{"formula": "wurtzite BeO", "sg": "P63mc", "case": "interstitial Pt", "xc": "DD-RSH-CAM", "minimum Pt–Be interatomic distance in charge state -4 [Å]": 2.02}